Simulation summary

r2SCAN+rVV10 predicts that PdSnBi [F-43m] has a mean Bader basin volume (Pd) of 20.9 Å³, a mean Bader basin volume (Sn) of 24.7 Å³ and a mean Bader basin volume (Bi) of 27.4 Å³. r2SCAN predicts that Co3AuN [Pm-3m] has a bulk modulus of 212 GPa. r2SCAN gives Ca2YTaO6 [P21/c] an elastic constant (C46) of 6.8 GPa. r2SCAN gives CaOs4Si2 [Cmmm] a reflectance (450 nm) of 58 %, a reflectance (550 nm) of 52 %, a reflectance (633 nm) of 53 % and a reflectance (650 nm) of 53 %. r2SCAN gives Mg2Ru5B4 [Pbam] (remark: metallic, and in good metals electrons carry most of the heat) an electronic thermal conductivity by Wiedemann Franz at 300 K (PBEsol) of 25 W/(m K), a bulk over shear modulus of 1.92, a longitudinal sound speed of 7.20 km/s, a transverse sound speed of 4.00 km/s, a mean sound speed of 4.45 km/s, a Debye temperature of 593 K and a minimum lattice thermal conductivity of 1.7 W/(m K). r2SCAN+rVV10 predicts that ZnGa2Te3S [P1] has an elastic constant (C45) of -0.5 GPa, an elastic constant (C46) of -0.6 GPa and an elastic constant (C56) of 1.1 GPa. HSE06 predicts that V3OF11 [P-1] has a computed band gap of 3.54 eV. r2SCAN+rVV10 predicts that IrIn6Bi2 [Amm2] has a resistivity times mean free path along worst axis of 34.9 ×10⁻¹⁶ Ω m². r2SCAN gives Y2Pd4ZnAl3 [P-4m2] an interband ε2 (3 eV) of 4.1 and an interband ε2 (5 eV) of 6.7. r2SCAN+U gives CeMoO4Br [Pc] a bulk over shear modulus of 2.26, a longitudinal sound speed of 4.56 km/s, a transverse sound speed of 2.41 km/s, a mean sound speed of 2.69 km/s, a Debye temperature of 315 K and a minimum lattice thermal conductivity of 0.81 W/(m K). r2SCAN+rVV10 predicts that Bi2SbAs [R-3m] has a volume of 29.0 Å³/atom. r2SCAN predicts that NiGa2Al6 [P-62m] has an electrons per atom (filled shells, Al 3p) of 2.0 and a band centre from the Fermi level (filled shells, Al 3p) of -4.38 eV. r2SCAN gives Ba3PtO6 [C2/m] a states at the Fermi level of 0.43 per eV per atom. r2SCAN gives Y5Zn2In [I4/mcm] a states at the Fermi level of 0.91 per eV per atom. r2SCAN+rVV10 gives Rb3Zr2P5S18 [Cc] an elastic constant (C46) of -0.3 GPa. r2SCAN gives MgTi2S4 [C2/m] a shear modulus of 45.2 GPa, a Young's modulus of 112 GPa, a Poisson ratio of 0.24, a density of 3.21 g/cm³, a hydrostatic bulk modulus of 73.0 GPa and a universal anisotropy index of 0.24. r2SCAN+rVV10 predicts that FrLiCdS2 [I-4m2] has a formation energy of -1.25 eV/atom. r2SCAN shifted to the HSE06 gap predicts that NaNbS2 [P63/mmc] has a refractive index at 589 nm (across c) of 5.18 and a refractive index at 589 nm (along c) of 3.17. r2SCAN predicts that half-Heusler DyAuPb has a mean Bader charge (Dy) of 1.67 e, a mean Bader charge (Au) of -1.38 e and a mean Bader charge (Pb) of -0.29 e. r2SCAN predicts that Hf3MnCo2 [P4/mmm] has a states at Fermi level with spin-orbit coupling of 0.52 per eV per atom and a cohesive energy with spin-orbit coupling of 5.38 eV/atom. HSE06 gives RbK2Cu3Sb2 [R-3m] a computed least direct gap of 1.81 eV, a computed band gap with spin-orbit coupling of 1.80 eV and a computed least direct gap with spin-orbit coupling of 1.80 eV. r2SCAN+rVV10 gives Ca4Rh2CuZn [P-6m2] a plasma frequency of 3.37 eV, a rms Fermi velocity of 4.21 ×10⁵ m/s, a resistivity times mean free path of 21.2 ×10⁻¹⁶ Ω m², a lowest plasma frequency of 3.19 eV, a highest plasma frequency of 3.71 eV and a resistivity times mean free path along best axis of 19.2 ×10⁻¹⁶ Ω m². r2SCAN+rVV10 gives C18H11ClN3O4Re [P-1] an energy above hull of 231 meV/atom, a cohesive energy of 5.49 eV/atom, a density of 2.17 g/cm³ and a formation energy with spin-orbit coupling of -0.233 eV/atom. r2SCAN+U gives GdAg2CrO4 [P-3m1] a volume of 14.6 Å³/atom.